Simulation summary

r2SCAN meta-GGA run on amorphous InGaZnO₄ generated with a cooling rate of 270 K/ps, O atom (bonded to 1 In and 2 Ga; 3.35 Å from the defect) at an O vacancy (charge +2; the missing O was bonded to 1 In and 3 Zn; nearest metals Zn at 1.9 Å, Zn at 2.1 Å, In at 2.6 Å, Zn at 2.9 Å and Ga at 3.3 Å) (remark: such values missed their lab check; a learned potential made the glass; includes a lasting rearrangement of the glass) finished: ¹⁷O QCC (C_Q) = 4.88 MHz, η (EFG) = 0.77